Computed values

a-Al2O3 (7.2 F/nm²), surface O atom (bonded to 2 Al; 2.3 Å below the adsorbate-free surface's top heavy atom) beside reacted InMe3 (split into C2H6In (on F) and CH3 (on Al)), coverage 0.90 per nm²; HSE06 ΔSCF on r²SCAN+rVV10 geometries (remark: its lab check passed, but had no case like this; one small patch, and a learned potential made the glass; the surface is metastable, as it has a lower form; other products may be lower); O 1s core-level binding energy (CLBE, from the surface's pre-adsorption vacuum level, aligned to one measured peak) 536.02 eV; oxygen 1s core-electron binding energy shift (ΔCEBE) from the same level in the substrate -1.70 eV
amorphous InGaZnO4 with a surface OH density of 6.9 nm⁻², surface O atom (bonded to H and Zn, and to Si of the adsorbate; donating an H bond to Cl; 0.4 Å above the adsorbate-free surface's top heavy atom) beside reacted SiMe3Cl (split into C3H9Si (on O) and Cl (on In)), coverage 0.86 per nm²; HSE06 ΔSCF on r²SCAN+rVV10 geometries (remark: its lab check passed, but had no case like this; one small patch, and a learned potential made the glass; the surface is metastable, as it has a lower form; other products may be lower); O 1s core-level binding energy (CLBE, from the surface's pre-adsorption vacuum level, aligned to one measured peak) 537.59 eV; oxygen 1s core-electron binding energy shift (ΔCEBE) from the same level in the substrate 3.06 eV
clean (-111) face of ZrO2 in the monoclinic phase, surface O atom (bonded to 3 Zr, and to C of the adsorbate; 0.3 Å below the adsorbate-free surface's top heavy atom) beside intact adsorbed HCOOH, coverage 0.75 per nm²; PBEsol ΔSCF on r²SCAN+rVV10 geometries (remark: its lab check passed, but had no case like this; at best metastable, as a reacted form is lower); O 1s core-level binding energy (CLBE, from the surface's pre-adsorption vacuum level, aligned to one measured peak) 536.89 eV; oxygen 1s core-electron binding energy shift (ΔCEBE) from the same level in the substrate 1.55 eV
Ge(100)-(2×1), with one OH and one H on each dimer, and every OH on the same side of the row, surface O atom (bonded to H and Ge, and to Mo of the adsorbate; level with the adsorbate-free surface's top heavy atom) beside the adsorbed product of the step O-H* + MoO2Cl2 → O-MoO2Cl* + HCl, coverage 0.78 per nm²; PBEsol ΔSCF on r²SCAN+rVV10 geometries (remark: its lab check passed, but had no case like this; the product may have lower forms); O 1s core-level binding energy (CLBE, from the surface's pre-adsorption vacuum level, aligned to one measured peak) 536.35 eV
HfO2(-111) (monoclinic, hydroxylated, 2.3 terminal OH nm⁻² + 2.3 bridging OH nm⁻²), surface O atom (bonded to 2 Hf, and to Hf of the adsorbate; 0.6 Å below the adsorbate-free surface's top heavy atom) beside the adsorbed product of the step O-H* + HfCl4 → O-HfCl3* + HCl, coverage 0.76 per nm²; HSE06 ΔSCF on r²SCAN+rVV10 geometries (remark: its lab check passed, but had no case like this; the product may have lower forms); O 1s core-level binding energy (CLBE, from the surface's pre-adsorption vacuum level, aligned to one measured peak) 535.06 eV; oxygen 1s core-electron binding energy shift (ΔCEBE) from the same level in the substrate -0.13 eV
amorphous Al2O3 between Mo(110) electrodes, mean line of the regular O atoms 3 to 5.5 Å from the metal in the amorphous Al2O3 in a stack; r²SCAN ΔSCF (remark: one small model of the interface; the stack has a lower, rebuilt form; the oxide's binding energies are probably too high); XPS binding energy of O 1s with respect to the Fermi level, calibrated to a single experimental line 531.53 eV
OH-terminated α-cristobalite SiO2(101) bearing 4.9 single Si–OH groups per square nanometer, surface O atom (bonded to H and Si, and to Hf of the adsorbate; 0.1 Å above the adsorbate-free surface's top heavy atom) beside the adsorbed product of the step Ge-O-H* + Hf(NMe2)4 → Ge-O-Hf(NMe2)3* + HNMe2 (earlier: GeCl4 binds at O-H and loses Cl as HCl, then H2O replaces the grafted group's Cl with OH, releasing HCl (three times)), coverage 0.61 per nm²; PBEsol ΔSCF on r²SCAN+rVV10 geometries (remark: its lab check passed, but had no case like this; the product may have lower forms); O 1s core-level binding energy (CLBE, from the surface's pre-adsorption vacuum level, aligned to one measured peak) 538.81 eV; oxygen 1s core-electron binding energy shift (ΔCEBE) from the same level in the substrate 0.86 eV
pristine Ir(111), O atom (in O2; bonded to O, and to Ir of the surface) of reacted O3 (split into O2 (on Ir) and O (on Ir)), coverage 0.98 per nm²; r²SCAN ΔSCF on r²SCAN+rVV10 geometries (remark: other products may be lower); Fermi-referenced O 1s XPS binding energy calibrated to a single measured peak 530.42 eV
m-HfO2(010) with TiN(001) top and bottom electrodes and 7.5 additional O atoms per nm², O atom (bonded to 1 Si at 1.73 Å and 3 Hf at 2.26 to 2.27 Å; bonded to the added Si; 4.4 Å into the monoclinic HfO2(010) from the electrode's outer plane) at Si on Hf's site (3.4 Å into the monoclinic HfO2(010) from the electrode's outer plane) in a stack; PBEsol ΔSCF on r²SCAN geometries (remark: atoms' shifts narrowly missed their lab check; one small model of the interface; the oxide's binding energies are probably too high); XPS binding energy of O 1s with respect to the Fermi level, calibrated to a single experimental line 531.72 eV
Mo(110) surface with a 1/2 ML (2×1) oxygen overlayer in threefold sites, surface O atom (bonded to 3 Mo, and to Al of the adsorbate; 0.2 Å above the adsorbate-free surface's top heavy atom) beside intact adsorbed AlMe2Cl, coverage 0.89 per nm²; PBEsol ΔSCF on r²SCAN+rVV10 geometries (remark: its lab check passed, but had no case like this; at best metastable, as a reacted form is lower); Fermi-referenced O 1s XPS binding energy calibrated to a single measured peak 531.21 eV
gaseous formaldehyde (HCHO), O atom (bonded to C), isolated molecule; RPBE ΔSCF on r²SCAN+rVV10 geometries; O 1s XPS binding energy on the vacuum scale with single-line experimental calibration 539.46 eV; O 1s XPS peak shift in binding energy, referenced to O with 2 bonded H neighbours in H2O vapour -0.44 eV
bare NiSi(010), in the setting Pnma, whose b is the shortest axis, O atom (bonded to H and C, and to Ni of the surface) of intact adsorbed HCOOH, coverage 0.89 per nm²; r²SCAN ΔSCF on r²SCAN+rVV10 geometries (remark: its lab check passed, but had no case like this; the thin slab distorts; the surface is metastable, as it has a lower form); Fermi-referenced O 1s XPS binding energy calibrated to a single measured peak 532.85 eV